Q: What does LDA give for GaZn3Y4 (space group R-3m)?
A: The density of states N(E) averaged over approximately EF ± 0.2 eV is 0.965 states/eV per atom.

Task: estimate the HSE06 result for inverse Heusler CoMn2Ge (biaxially strained by -2.25% in the (001) plane) (remark: doubtful: the run may have ended in a false, metastable or unconverged electronic or spin state).
Answer: density of states N(E) averaged over approximately EF ± 0.2 eV 0.178 states/eV per atom, spin polarization near EF 32.68 % and highest spin magnetic moment among all atomic sites 3.845 μ_B

Task: estimate the LDA result for Au3Nb4 (space group P6/mmm).
Answer: density of states N(E) averaged over approximately EF ± 0.2 eV 0.939 states/eV per atom

Q: What does LAK give for Pt3Ta (space group Pm-3m) (biaxially strained by +2% in the (110) plane)?
A: The density of states N(E) averaged over approximately EF ± 0.2 eV is 1.135 states/eV per atom and the Fermi velocity averaged over the Fermi surface is 2.638 10⁵ m/s.

Task: estimate the PBEsol result for CuY2Ge6 (space group Amm2) ([010] axis strained uniaxially by -2%).
Answer: density of states N(E) averaged over approximately EF ± 0.2 eV 0.216 states/eV per atom, E_strained − E_unstrained 3.416 meV per atom and uniaxial normal stress (compression negative) -2.847 GPa

Task: estimate the LDA result for ZrFe4Hf (space group F-43m) ([001] axis strained uniaxially by -1%).
Answer: density of states N(E) averaged over approximately EF ± 0.2 eV 1.383 states/eV per atom, spin polarization near EF -22.85 % and highest spin magnetic moment among all atomic sites 1.098 μ_B

Q: What does vdW-DF give for Al5NiTaTi (space group P4/mmm)?
A: The density of states N(E) averaged over approximately EF ± 0.2 eV is 0.757 states/eV per atom, the spin polarization near EF is 23.31 % and the highest spin magnetic moment among all atomic sites is 0.354 μ_B.

Q: What does BEEF-vdW give for V2Pt3 (space group Immm) (at 3 GPa)?
A: The density of states N(E) averaged over approximately EF ± 0.2 eV is 0.888 states/eV per atom.

Task: estimate the OFR2 result for PtRhFeV (space group Pmmm) (at p = 12 GPa) (remark: doubtful).
Answer: density of states N(E) averaged over approximately EF ± 0.2 eV 0.501 states/eV per atom, Fermi velocity averaged over the Fermi surface 3.890 10⁵ m/s, spin polarization near EF -49.84 % and highest spin magnetic moment among all atomic sites 2.512 μ_B

Q: What does M06-SX give for NbZrSi2Sb2 (space group P4mm) (lattice fixed to that of ZrNbSi2As2)?
A: The density of states N(E) averaged over approximately EF ± 0.2 eV is 0.153 states/eV per atom.

Task: estimate the BEEF-vdW result for Mn2Pt3 (space group I4/mmm) (remark: not the ground state).
Answer: density of states N(E) averaged over approximately EF ± 0.2 eV 0.572 states/eV per atom, spin polarization near EF 14.20 % and highest spin magnetic moment among all atomic sites 3.837 μ_B

Task: estimate the HSE06 result for PdRhO2 (space group R-3m) ([0001] axis strained uniaxially by -0.8%).
Answer: density of states N(E) averaged over approximately EF ± 0.2 eV 0.090 states/eV per atom

Q: What does OFR2 give for AlCu3Ir4 (space group I4/mmm)?
A: The density of states N(E) averaged over approximately EF ± 0.2 eV is 1.324 states/eV per atom.

Task: estimate the LDA result for Ti2Hf4SiGe3 (space group Amm2) ([100] axis strained uniaxially by -2.4%).
Answer: density of states N(E) averaged over approximately EF ± 0.2 eV 0.870 states/eV per atom

Task: estimate the r2SCAN-L result for Zr6CuBi2 (space group P-62m).
Answer: density of states N(E) averaged over approximately EF ± 0.2 eV 0.805 states/eV per atom

Task: estimate the HSE06 result for Ni3P2 (space group P-4m2).
Answer: density of states N(E) averaged over approximately EF ± 0.2 eV 0.416 states/eV per atom

Task: estimate the PBEsol result for Pd5MnSi (space group P4/mmm) (biaxially strained by +1.2% in the (001) plane).
Answer: density of states N(E) averaged over approximately EF ± 0.2 eV 0.344 states/eV per atom, spin polarization near EF 19.23 %, highest spin magnetic moment among all atomic sites 3.798 μ_B, magnetocrystalline anisotropy energy E_MCA (positive favors an easy axis) -0.034 meV per atom, magnetocrystalline anisotropy constant K (K > 0 for an easy axis) -0.366 MJ/m³ and orbital contribution to the magnetic moment of the most magnetic element 0.013 μ_B

Q: What does r2SCAN+SOC give for Ta5C3P2 (space group R-3m)?
A: The density of states N(E) averaged over approximately EF ± 0.2 eV is 0.254 states/eV per atom.

Task: estimate the r2SCAN result for Cr4Al3 (space group I4/mmm) (+0.8% biaxial strain in the (001) plane) (remark: doubtful).
Answer: density of states N(E) averaged over approximately EF ± 0.2 eV 0.248 states/eV per atom, spin polarization near EF 74.50 %, highest spin magnetic moment among all atomic sites 2.594 μ_B, E_strained − E_unstrained 1.445 meV per atom and direction-averaged in-plane stress σip (positive for tension) 2.075 GPa

Task: estimate the HSE06 result for TiWMn (space group I4mm) (+2% biaxial strain in the (110) plane).
Answer: density of states N(E) averaged over approximately EF ± 0.2 eV 0.273 states/eV per atom and Fermi velocity averaged over the Fermi surface 7.050 10⁵ m/s

Q: What does r2SCAN give for Sn4Ti5Hf (space group P4/m) (biaxially strained by +0.75% in the (001) plane)?
A: The density of states N(E) averaged over approximately EF ± 0.2 eV is 0.842 states/eV per atom, the E_strained − E_unstrained is 1.068 meV per atom and the direction-averaged in-plane stress σip (positive for tension) is 1.496 GPa.

Q: What does rMGGAC give for NiHf2Si2 (space group C2/m)?
A: The density of states N(E) averaged over approximately EF ± 0.2 eV is 0.483 states/eV per atom.

Task: estimate the PBEsol result for CuTiHf (space group P4/nmm) (biaxially strained by +1.5% in the (110) plane).
Answer: density of states N(E) averaged over approximately EF ± 0.2 eV 0.617 states/eV per atom, E_strained − E_unstrained 4.223 meV per atom and direction-averaged in-plane stress σip (positive for tension) 2.783 GPa

Task: estimate the PBEsol result for In3As2Sb (space group P-3m1) (+2.4% [0001] uniaxial strain, lateral dimensions fixed).
Answer: density of states N(E) averaged over approximately EF ± 0.2 eV 0.490 states/eV per atom, E_strained − E_unstrained 3.611 meV per atom and uniaxial normal stress (compression negative) 1.981 GPa

Q: What does PBEsol give for Hf2LiCl6 (space group P-31m) (at p = 0.5 GPa)?
A: The density of states N(E) averaged over approximately EF ± 0.2 eV is 0.754 states/eV per atom.

Task: estimate the HSE06 result for Cr2TiS6 (space group C2/m) ([010] axis strained uniaxially by -0.75%).
Answer: density of states N(E) averaged over approximately EF ± 0.2 eV 0.299 states/eV per atom, spin polarization near EF 36.54 % and highest spin magnetic moment among all atomic sites 2.803 μ_B

Q: What does vdW-DF-C09 give for MnCu2F6 (space group C2/m)?
A: The density of states N(E) averaged over approximately EF ± 0.2 eV is 0.366 states/eV per atom, the spin polarization near EF is 99.98 % and the highest spin magnetic moment among all atomic sites is 3.566 μ_B.

Task: estimate the AM05 result for Pd2SrSi2 (space group P4/nmm) (applied [001]–[110] shear of +1.12%).
Answer: density of states N(E) averaged over approximately EF ± 0.2 eV 0.456 states/eV per atom

Task: estimate the MS-PBEl result for Zn2Mg2Sr (space group I4/mmm).
Answer: density of states N(E) averaged over approximately EF ± 0.2 eV 0.582 states/eV per atom

Task: estimate the r2SCAN result for ZrSc4N5 (space group I4/m) (biaxially strained by -0.5% in the (100) plane).
Answer: density of states N(E) averaged over approximately EF ± 0.2 eV 0.141 states/eV per atom, E_strained − E_unstrained 0.929 meV per atom and direction-averaged in-plane stress σip (positive for tension) -2.613 GPa

Task: estimate the r2SCAN-L result for Cu4Rh3Ta3 (space group P3m1).
Answer: density of states N(E) averaged over approximately EF ± 0.2 eV 1.055 states/eV per atom

Q: What does MS0 give for MoNi2Ga (space group P4/mmm)?
A: The density of states N(E) averaged over approximately EF ± 0.2 eV is 0.772 states/eV per atom and the Fermi velocity averaged over the Fermi surface is 3.946 10⁵ m/s.